tetragonal YPd6Sb (yttrium palladium antimonide) [#123] by DFT-r2SCAN => formation energy -0.62 eV per atom